DFT results

We ran vdW-DF-cx on a neutral vacancy on the Zn sublattice (next to 2 Rh and 10 Zn) in RhZn7 (Fm-3m, No. 225) (supercell size: 32 atoms, chemical potential limit: Rh-rich) (remark: doubtful: it includes the strain energy of another functional's geometry) and found that its formation energy is 1.1 eV.
When the (11-20) surface of InAuSb2 (P3m1) (8.6 Å film) is calculated with r²SCAN+D4, the electronic density of states near the Fermi level (within about 0.2 eV) is 0.092 states/eV per atom.
When the (100) surface of BaCaSi (Pnma, No. 62) (4.2 Å thick) is calculated with HSE, the calculated E_g^dir is 0.730 eV.
When an ultrathin sheet of NbNi2Te2Se (P21/m, No. 11) (layer number N = 1) is calculated with r²SCAN+rVV10, the vacuum work function is 4.8 eV.
We ran HSE on the (100) surface of SrMnNiGe2 (I-4m2) (6.2 Å film) and found that its net magnetic moment μ is 0.7 μB per atom.
We ran r²SCAN on Fe4Ru8MgInGa2 (I4/mmm, No. 139) (remark: doubtful: it includes the strain energy of another functional's geometry) and found that its heat of formation is 0.0 eV atom⁻¹.
We ran LDA on a neutral Rh interstitial in ZrRhAl5 (P4/mmm, No. 123) (periodic cell with 28 atoms) and found that its electronic density of states near the Fermi level (within about 0.4 eV) is 0.318 states/eV per atom.
We ran MGGAC on the (100) surface of CaPdPtGe2 (I-4m2, No. 119) (8.6 Å thick) and found that its vacuum work function is 4.1 eV.
When Cu substituting for Zn in a sheet of ZnIn2Se4 (1 in 4) is calculated with r²SCAN, the a-axis length is 4.036 Å, the thickness between the outermost atoms is 10.07 Å, the average of the 3 shortest interatomic distances from the doping site is 2.373 Å and the ΔA_atom/A_atom is -1.065 %.
We ran r²SCAN on Ba4MnCuSi6 (Fmm2, No. 42) (remark: not the ground state) and found that its average volume per atom is 26 Å^3/atom.
We ran r²SCAN+D3(BJ) on an In-for-Mg substitution in MgSnPAs (I212121, No. 24) (1 out of 10) and found that its energy of substitution is 1.6 eV.
When the (100) surface of Au2Pd3Sn2 (C2/m, No. 12) (9.0 Å thick) is calculated with SOGGA, the vacuum work function is 4.6 eV.